Simulation summary

Task: estimate the RPBE on rescaled r²SCAN geometries result for a suspended 0.61 nm diameter [111]-oriented nanowire of HfN (hafnium mononitride) (Fm3̄m, cubic) (20 atoms/cell, cell formula Hf₁₀N₁₀, 300 K, I ∥ wire axis) (remark: not checked against measurements; partly reconstructed from the ideal cut; another spin state competes).
Answer: ballistic conductance for a Fermi level shift of -0.2 eV 0.318 G₀, ballistic conductance for a Fermi level shift of -0.1 eV 0.255 G₀, ballistic conductance for a Fermi level shift of +0.1 eV 0.407 G₀ and ballistic conductance for a Fermi level shift of +0.2 eV 0.689 G₀

Q: What does r²SCAN on HSE06 geometries give for In at the Hf position complexed with Nb at the Hf position in monoclinic hafnium dioxide (charge -1, spin 1/2, about C1 symmetry, nucleus: Hf with 7 O at 2.04 to 2.24 Å, 4.05 Å from the atom with the most spin)?
A: The atomic spin population (Voronoi partitioning) is 0.004 electrons.

Task: estimate the PBEsol result for the band of the Si-O stretch of OH bonded to Si (mixed with the bend of OH bonded to Si; motion of the slab's own bonds; the lower in wavenumber of 2 such; 3 modes per cell) at the reacting site before the step O-H* + HfCl4 → O-HfCl3* + HCl on Si₀.₅Ge₀.₅(100) with OH bonded to each dimer's Si and H bonded to its Ge, alternating from side to side along the dimer row (simulation cell of 1.2 nm²) (remark: not checked against measurements; one random arrangement of the alloy; rough, from few k-points).
Answer: in-plane infrared intensity I_x + I_y per cell 420 km/mol

Task: estimate the r2SCAN result for tetragonal P42/nmc ZrO₂ with Gd substituting 12.5% of the cation sites and charge-compensating vacancies on 3.12% of the O sites (epitaxially strained to the (001) plane of the polar phase at -2% biaxial strain, in its own lowest-energy orientation, single Zr₂₈Gd₄O₆₂ SQS) (remark: the same calculation in r2SCAN+rVV10 missed its lab check; the tetragonal cell has distorted in this method).
Answer: energy with respect to the monoclinic-phase film -27.3 meV per formula unit

Q: What does harmonic transition-state theory on RPBE//rev-vdW-DF2 give for the dissociation of adsorbed N₂H₄ into 2 adsorbed NH₂ on Mo(110) with 4.5 preadsorbed N(CH₃)₂ per nm² (A = 1.12 nm²) (remark: the layer rearranges into a higher form than its reference, and a lower one may exist; the barrier may be too high, as the path starts above the reactants' lowest state)?
A: The log10 of the backward rate constant in site⁻¹ s⁻¹ at 300 °C and unit coverages is -17.6.

Q: What does PBEsol give for the band of the skeletal bend at Ga bonded to five O (mixed with the bend of OH bonded to Ga and In; Ga-O stretch of O bonded to two Ga and Zn; one mode per cell) at the reacting site after the step O-GaMe2* + H2O → O-GaMe(OH)* + CH4 (earlier: GaMe3 binds at O-H and loses Me as CH4) on amorphous InGaZnO₄ surface carrying 6.9 × 10¹⁴ OH/cm² (simulation cell of 1.2 nm²) (remark: not checked against measurements; one small patch, and a learned potential made the glass; the product may have lower forms)?
A: The infrared band strength per cell for out-of-plane polarisation is 47 km/mol.

Q: What does RPBE//rev-vdW-DF2 give for the reaction Ti(N(CH3)2)3(NH3)(Cp)* → Ti(N(CH3)2)3(Cp)* + NH3* on N/Ti-terminated TiN(100) (remark: this method puts whole depositions too far uphill)?
A: The Δ_rE for separately adsorbed species is -0.40 eV.

Q: What does r²SCAN with HSE06 band edges give for Zr at the Ga position in Al₃GaP₄ (P4̄3m, cubic) (chemically ordered alloy, elemental reservoirs (Δμ_i = 0 for all species)) (remark: not checked against measurements)?
A: The ΔH_f (E_F = E_VBM + E_g/2) is 0.21 eV and the ground-state defect charge for E_F − E_V = E_g/2 is 1 e.

Task: estimate the HISS result for S at the C position complexed with H in an interstitial position in 4H-silicon carbide (P6₃mc, hexagonal) (quasi-cubic C site, spin moment 0 μB in charge state +3 and 1 μB in charge state +2) (remark: a lower electronic state was found; it has rearranged away from the named sites; one charge is never the lowest (negative U); the pair isn't bound at some charges; one vibration describes it poorly; from an extrapolated curve; such values missed their lab check).
Answer: electron–phonon coupling strength (Huang–Rhys factor) in charge state +2, from the geometry of charge state +3 16

Q: What does PBE0-D3(BJ)//ωB97X-D3(BJ) give for the gas-phase ion-pair formation e⁻ + SeH(NHtBu) → SeH⁻ + NHtBu⁺ (rearranged) + e⁻ (remark: not checked against measurements)?
A: The reaction threshold energy from thermochemistry at 0 K is 5.06 eV.

Q: What does r²SCAN+rVV10 give for initially bare Si(111), with adatoms and rest atoms (2×2), after adsorbing 7.8 HF per nm² (1.53 nm² cell) (remark: a rebuilt layer, which a real surface needn't reach; this method missed its lab check on level shifts)?
A: The vacuum level shift relative to the unmodified surface, referenced to the electrostatic potential deep in the slab is 0.95 eV.

Task: estimate the r²SCAN+rVV10//rev-vdW-DF2 result for the reaction SiCl2* → SiCl* + Cl* on Si-terminated Mo3Si(110) precovered with 8.9 C per nm² (1.35 nm² cell) (remark: the same calculation in rev-vdW-DF2 missed its lab check on clean surfaces' barriers; the surface itself rearranges; an adsorbed state may be short-lived; the saddle has no imaginary mode on a rigid slab; may include a further rebuilding of the surface).
Answer: transition-state energy relative to the adsorbed reactant 0.61 eV

Q: What does HSE06 on r²SCAN+rVV10 geometries give for HfO₂:(Sc,Mo) in the polar Pca2₁ phase, on 6.25% and 3.12% of cation sites respectively (0 GPa, one Hf₂₉Sc₂MoO₆₄ quasirandom supercell, lowest of the unconstrained ferroelectric switching paths found, 32 formula units) (remark: not checked against measurements)?
A: The polarisation switching barrier is 68.3 meV per formula unit.

Q: What does harmonic transition-state theory on optB88-vdW//rev-vdW-DF2 give for the reaction Rh(cyclo[CCH2CH2CHCHCH2CH2CH])(Cp)* → Rh(Cp)* + cyclo[CCH2CH2CHCHCH2CH2CH]* on Rh(100) (remark: the same calculation in rev-vdW-DF2 missed its lab check on barriers; the barrier may be too low, as DFT didn't follow the whole path; the barrier may be far too high, as the path may not begin at the reactant's lowest pose)?
A: The log10 of the backward rate constant in site⁻¹ s⁻¹ at 300 °C and unit coverages is 4.6.

Task: estimate the rev-vdW-DF2//r²SCAN+rVV10 result for GaN(0001) after 5.7 HCl per nm² adsorb on a surface having three Ga–NH₂ and one Ga–NH₃ per four top-layer Ga atoms (cell area 1.05 nm²) (remark: a rebuilt layer, which a real surface needn't reach; the polar slab has an unscreened field).
Answer: vacuum level shift relative to the unmodified surface, referenced to the electrostatic potential deep in the slab 1.21 eV

Q: What does RPBE on rescaled r²SCAN geometries give for the V_Si–B complex in Pd₂Si (palladium silicide) (P6̄2m, hexagonal) (ground-state Si site, CN of B = 9 Pd, including the cost of creating the vacancy, B from α-rh. B, removed Si to its elemental standard state) (remark: not checked against measurements)?
A: The E_sol (no ZPE) is 1.74 eV.

Q: What does LAK on r²SCAN geometries give for a metal with a share of the trapped electrons at interstitial H (charge -1; with two electrons trapped on metals) in non-crystalline In–Ga–Zn oxide with [In]:[Ga]:[Zn] = 3:1:1 (remark: such values missed their lab check; a learned potential made the glass; most sites may ionize in a larger cell; some sites aren't minima in HSE06; some sites include a lasting rearrangement of the glass; most sites are probably less stable than at charge +1)?
A: The mean absolute ⁶⁷Zn quadrupolar coupling constant C_Q over 8 sites where that atom is Zn is 21.2 MHz, the smallest magnitude of C_Q = e²qQ/h for ⁶⁷Zn among 8 sites where the species is Zn is 10.5 MHz, the upper end of the range of ⁶⁷Zn C_Q magnitudes across 8 sites occupied by zinc is 34.2 MHz and the 1σ scatter of absolute ⁶⁷Zn C_Q values over 8 sites occupied by Zn is 8.1 MHz.

Q: What does RPBE//rev-vdW-DF2 give for elimination of one N(CH₃)₂ ligand from surface-bound Al(N(CH₃)₂)2(ethylcyclopentadienyl), leaving Al(N(CH₃)₂)(ethylcyclopentadienyl)* and N(CH₃)₂* on the Al/Ru-terminated (110) face of RuAl?
A: The E_a,app (from the gas-phase reactant) is 0.13 eV.

Task: estimate the r²SCAN on HSE06 geometries result for Hf at the Al position complexed with Zr at the Al position in α-aluminium oxide (R3̄c, rhombohedral) (charge -1, spin 1/2, about C1 symmetry, nucleus: O with 2 Al at 1.74 to 1.84 Å, 1 Hf at 2.07 Å and 1 Zr at 2.14 Å, 2.14 Å from the atom with the most spin).
Answer: ¹⁷O NQCC -2.09 MHz and atomic spin population (Voronoi partitioning) 0.049 electrons

Q: What does transition-state theory on HSE06-D3(BJ)//r²SCAN+rVV10 give for the reaction O-H* + SiI4 → O-SiI3* + HI (first ligand exchange) on non-crystalline SiO₂ bearing 4.1 surface OH groups per nm² (simulation cell of area 1.45 nm²) (remark: r2SCAN+rVV10 missed its lab check on barriers; one patch of a glass that a learned potential made)?
A: The log10 reaction rate (s⁻¹ per free site, from the gas, 1 Torr, 200 °C) is -4.0, the log10 reaction rate (s⁻¹ per free site, from the gas, 1 Torr, 300 °C) is -3.4, the log10 reaction rate (s⁻¹ per free site, from the gas, 1 Torr, 400 °C) is -3.0, the log_10 k(100 °C) for barrier crossing by the adsorbed reactant (k in s⁻¹) is -6.8, the log_10 k(200 °C) for barrier crossing by the adsorbed reactant (k in s⁻¹) is -2.9 and the log_10 k(300 °C) for barrier crossing by the adsorbed reactant (k in s⁻¹) is -0.3.

Task: estimate the PBEsol on HSE06 geometries result for a B-on-N antisite defect complexed with Be at the B position in hexagonal boron nitride (at the measured lattice, charge 0, spin 1/2, about Cs symmetry, nucleus: N with 3 B at 1.41 to 1.46 Å, 2.66 Å from the atom with the most spin, mean of 2 alike) (remark: the sign means little, as η is near 1).
Answer: C_Q(¹⁴N) -0.65 MHz

Task: estimate the LDA + Kubo-Greenwood on PBEsol geometries result for V randomly substituted for Ru in Ru (ruthenium metal) (P6₃/mmc, hexagonal) (defect-to-lattice-site ratio 12.0:100, frozen ions, orientationally averaged).
Answer: ρ_0 27.6 micro-ohm cm and ratio of residual resistivity ρ_0 to defect content 2.3 μΩ cm per % of sites

Q: What does HSE06 give for a Si vacancy near the interface of SiO2 on Si(001) under 1.5% biaxial tension (2.1 Å into the Si from interface 1, at a site bonded to 4 Si) (remark: one site in one model; the defect moves or rebonds away from this site; includes a wider rearrangement of the stack; its rebonding leaves an atom further out short of a bond; this method missed its lab check; includes rebonding)?
A: The vertical charge transition level above the Si VBM (charge -1 → 0) is 0.12 eV, the reorganisation energy released in charge state 0 after vertical charge transition from -1 is 0.51 eV and the configuration-coordinate difference ΔQ between the 0 and -1 charge states is 2.9 amu^½ Å.

Task: estimate the r²SCAN with a full core hole result for an O atom (neighbours Ga at 1.98 Å (which has 4 O), Zn at 2.11 Å (4 O), In at 2.12 Å (5 O), Ga at 2.22 Å (5 O); 2.39 Å from the defect) at an O vacancy (charge 0; the missing O was bonded to 3 In and 1 Ga; nearest metals In at 1.5 Å, Ga at 1.8 Å, In at 2.3 Å, In at 2.4 Å and Zn at 3.0 Å) in non-crystalline In–Ga–Zn oxide with [In]:[Ga]:[Zn] = 3:1:2 (broadening width 1 eV, energies corrected to reproduce the experimental peak in ZnO) (remark: such values missed their lab check; a learned potential made the glass; it may ionize in a larger cell).
Answer: photon energy at which the O K-edge absorption cross section first reaches 0.25 Mb 531.22 eV, normalized first moment of the O K-edge XAS spectrum over 528–548 eV 538.47 eV, E_peak (O K-edge XAS, peak 1 of 3) 535.2 eV, energy of the 2nd of 3 peaks in the O K-edge XANES 537.8 eV and O K-edge XANES peak position (peak 3 of 3) 545.8 eV